| formula | symmetry | method | remark | magnetic moment [μB per atom] |
|---|---|---|---|---|
| Rb2CaHf8N12 | C2/m | r2SCAN | - | 0.00 |
| Na2BaV4N8 | I4/mmm | r2SCAN | - | 0.00 |
| GdScCBr | R3m | r2SCAN | - | 1.89 |
| gahnite (zinc aluminate) | - | PBE0 | - | 0.00 |
| C15 YIr2 | - | PBE | - | 0.00 |
| ZnSnP14 | Pnma | r2SCAN | - | 0.00 |
| Y2ZrSb2 | I4/mmm | r2SCAN+rVV10 | - | 0.00 |
| Tb2ErNi2 | C2/m | r2SCAN | 4f moments left out | 0.00 |
| magnesium gallium sulfide (MgGa2S4) | P-3m1 | HSE06+D3 | - | 0.00 |
| silver(I) selenate (Ag2SeO4) | Fd-3m | r2SCAN | - | 0.00 |
| La2NiI | Pnma | r2SCAN+rVV10 | - | 0.10 |
| rutile tin(IV) oxide | - | r2SCAN+rVV10 | - | 0.00 |
| BaZn2O3 | Immm | r2SCAN | - | 0.00 |
| Ba3ZrTi2O9 | Cm | r2SCAN+rVV10 | - | 0.00 |
| Zn(OH)2·H2O | P21/m | r2SCAN+rVV10 | - | 0.00 |
| LaNi2P2 | I4/mmm | PBE | - | 0.00 |
| Ho2NiTe2 | P-4m2 | r2SCAN | 4f moments left out | 0.00 |
| RbLiO | P4/nmm | HSE06+D3 | - | 0.00 |
| K3CuO | Pm-3m | r2SCAN+rVV10 | - | 0.00 |
| LuOsSi | Pnma | r2SCAN | - | 0.00 |
| Cu2As4S3Cl2 | P21/m | r2SCAN+rVV10 | - | 0.00 |
| ScPt2Sn | P63/mmc | r2SCAN | - | 0.00 |
| Y3Ta2Si3 | P63/mcm | r2SCAN | the magnetic order is undecided | 0.04 |
| Pr2Ni2Sn | Immm | r2SCAN | 4f moments left out | 0.00 |